With a search for surface states (r²SCAN), we obtain for BeSi4O9 (space group C2) a calculated total extent of surface states into the band gap of 1.03 eV, a calculated energy by which filled surface states extend into the bandgap of 1.03 eV and a calculated in-gap extent of unoccupied surface states below the bulk CBM of 0.00 eV.

With DFT (PBEsol), we obtain for Y11Ga20TiO48 (space group F222) an atomic volume of 11.4 Å^3/atom.

With r2SCAN meta-GGA, we obtain for a (11-23) slab of Zr3N2 (space group R-3c) a surface energy per unit area of 1.95 J/m^2.

With r²SCAN+rVV10, we obtain for Cs3ICl2 (space group P4/mmm) a ρ_calc of 4.33 g/cm3, an E_hull (compound itself excluded from the hull) of 20 meV per atom and an energy of cohesion of 3.21 eV per atom.

With r2SCAN meta-GGA, we obtain for Ni4O3 (space group P4/mmm) a magnetization M of 0.00 μB per atom.

Calculations on the (11-21) surface of Ca2NiSi3 (space group P6/mmm) (no spin) with r2SCAN meta-GGA yield a surface energy per unit area of 1.18 J/m^2.

With r2SCAN meta-GGA, we obtain for Ca2PdAu (space group Fm-3m) a formation energy from the elements of -0.75 eV per atom.

Calculations on YCuMg3S5 (space group C2/m) with HSE06 hybrid DFT yield a calculated bandgap of 2.40 eV.

Calculations on Si3C (space group I-42d) with HSE06+D3 yield an atomic volume of 14.1 Å^3/atom.

With r2SCAN meta-GGA, we obtain for Dy5Lu3Ir2Al2 (space group F-43m) an atomic volume of 24.7 Å^3/atom.

With r²SCAN+rVV10, we obtain for Bi12MoSb11Te36 (space group P1) a maximum atomic magnetic moment μ_max of 2.21 Bohr magnetons, a saturation magnetic polarisation J_s of 0.00 T and a magnetic energy difference ΔE = E_other − E_FM (lowest-energy other order) of -1 meV per magnetic atom.

With r2SCAN meta-GGA, we obtain for a (1 0 0) slab of Sn2(AsO4)(PO4)(OH)2·2H2O (space group P-1) a surface energy per unit area of 0.45 J/m^2.